HSE06 run on CdGaSbSe in R3m finished: calculated bandgap = 0.97 eV
r²SCAN run on KGaTi2O6 in C2/c finished: unsigned quadrupole coupling constant (QCC) of Ga = 9.52 MHz, highest Ga NQR frequency = 5.49 MHz, EFG Vzz (Ti) = -1.74 ×10²¹ V/m², Ti quadrupolar asymmetry parameter ηQ = 0.95, unsigned quadrupole coupling constant (QCC) of Ti = 10.4 MHz, highest Ti NQR frequency = 2.02 MHz
r²SCAN run on Sc4Ni2Sn5 in P2/m finished: average QTAIM charge of Sc = 1.47 e, average QTAIM charge of Ni = -1.24 e, average QTAIM charge of Sn = -0.68 e
r2SCAN+rVV10 run on TeSe2 in P-3m1 finished: average electron effective mass = 0.10 m0
r2SCAN+U run on FeSnWO6 in C2/c finished: incompressibility = 194 GPa
r²SCAN run on LaNiRhSnAs in P4/nmm finished: La 5d PDOS at EF (states/eV/La atom) = 0.86, La 4f PDOS at EF (states/eV/La atom) = 0.10, Ni 3d PDOS at EF (states/eV/Ni atom) = 0.87, Rh 4d PDOS at EF (states/eV/Rh atom) = 0.65, Sn 5s PDOS at EF (states/eV/Sn atom) = 0.042, Sn 5p PDOS at EF (states/eV/Sn atom) = 0.44
r²SCAN run on Tl2CrPaS4 in P2/m finished: average QTAIM charge of Tl = 0.56 e, average QTAIM charge of Cr = 1.23 e, average QTAIM charge of Pa = 2.21 e, average QTAIM charge of S = -1.14 e
r²SCAN run on CaBiTiO5 in P21/c finished: plasma frequency = 0.74 eV, RMS Fermi velocity = 1.59 ×10⁵ m/s, interconnect figure of merit ρλ = 158 ×10⁻¹⁶ Ω m², minimum plasma frequency = 0.30 eV, maximum plasma frequency = 0.95 eV, product of resistivity and electron mean free path along the most favourable axis = 102 ×10⁻¹⁶ Ω m²
r²SCAN run on SmTb2YN4 in P2/m finished: electron m* (∥ b) = 0.17 m0, conduction-band effective mass normal to that direction = 0.18 m0
r²SCAN run on Sr5Zn2Sn5 in C2/m finished: real part of the relative permittivity at 633 nm = -3.5, imaginary permittivity ε″ at 633 nm = 16
r2SCAN+rVV10 run on In2SnSb3 in Cc finished: worst-axis resistivity scaling figure of merit ρ0 × λ = 90.2 ×10⁻¹⁶ Ω m²
r2SCAN+rVV10 run on Y8PTe3Se3 in R-3m finished: real part of the relative permittivity at 633 nm = -2.7, imaginary permittivity ε″ at 633 nm = 9.5
r2SCAN+rVV10 shifted to the HSE06 gap run on Rb2Tb2NpS6 in C2/m finished: index of refraction at 589 nm for light polarized perpendicular to the ab-plane = 2.04, RI at 589 nm (vibration direction 4° from a) = 2.22, RI at 589 nm (vibration direction 4° from b) = 2.23
r2SCAN+U run on MgZn6V12O24 in P1 finished: ΔEf = -2.28 eV/atom
r²SCAN run on Ti4PdAu in P4/mmm finished: incompressibility = 148 GPa
r²SCAN run on ordered Ba0.5Sr0.5Zn2 in Immm finished: ΔEf = -0.22 eV/atom
r²SCAN run on Pd2HfF8 in C2/m finished: volume per atom = 14.0 Å³/atom
HSE06 run on Zn2CoCl6 in C2/c finished: calculated bandgap = 4.73 eV
r²SCAN run on DyGa3 in R-3m finished: mean atoms-in-molecules (AIM) basin volume for Dy = 16.8 Å^3, mean atoms-in-molecules (AIM) basin volume for Ga = 19.6 Å^3
r²SCAN run on CaScAl2 in P4/mmm finished: incompressibility = 55 GPa
r2SCAN+U run on Cu3Mn2F12·12H2O in P-1 finished: second-order elastic constant C44 = 15.8 GPa, second-order elastic constant C55 = 14.4 GPa, second-order elastic constant C66 = 17.6 GPa, second-order elastic constant C14 = -1.3 GPa, second-order elastic constant C15 = -3.6 GPa, second-order elastic constant C16 = -4.7 GPa
r²SCAN run on Zr2Zn3Al3 in Pmmm finished: ΔEf = -0.49 eV/atom
r2SCAN+U run on Fr2CeF6 in P-3m1 finished: energy above the convex hull = 0.0 meV per atom, crystallographic density Dx = 5.89 g/cc
r²SCAN run on Sr4MgRe2O12 in R-3m finished: bandgap pressure coefficient αP = 6.3 meV/GPa, calculated dE_g/d ln V = -0.75 eV, calculated direct-gap volume deformation potential aV = -0.93 eV, bulk modulus (K) = 119 GPa